Calculated properties

Calculations on a pair of Ga_Sn and Sn_Ga antisite defects in Ba5Ga5Sn (P-6m2, no. 187) (charge: 0) with r²SCAN yield a site-exchange energy for two neighboring atoms of 1.12 eV.
With r²SCAN, we obtain for a pair of Dy_Mn and Mn_Dy antisite defects in Dy6Mn23 (Fm-3m, no. 225) (charge: 0) a site-exchange energy for two neighboring atoms of 1.50 eV.
Calculations on Mg and Y on each other's sites in Y5Mg8Cu5 (Pmma) (charge: 0) with r²SCAN yield a site-exchange energy for two neighboring atoms of 0.78 eV.
With r²SCAN, we obtain for a pair of Bi_Li and Li_Bi antisite defects in scheelite-type LiBiF4 (charge: 0) a site-exchange energy for two neighboring atoms of 1.86 eV.
Calculations on Al and Te on each other's sites in Al2Te5 (C2/m) (charge: 0) with r2SCAN+rVV10 yield a site-exchange energy for two neighboring atoms of 2.11 eV.
Calculations on Pb and Sn on each other's sites in PbSnTe2 (R3m) (charge: 0) with r2SCAN+rVV10 yield a site-exchange energy for two neighboring atoms of 0.04 eV.
With r²SCAN, we obtain for a pair of Bi_Ti and Ti_Bi antisite defects in alpha-bismuth tetratitanate (charge: 0) (remark: ends as another defect, in which an exchanged atom lies far from the site that it was given) a site-exchange energy for two neighboring atoms of 2.77 eV.
Calculations on a pair of Ni_Sr and Sr_Ni antisite defects in SrNi2P2 (I4/mmm, no. 139) (charge: 0) with r²SCAN (remark: ends as another defect, in which an exchanged atom lies far from the site that it was given) yield a site-exchange energy for two neighboring atoms of 4.77 eV.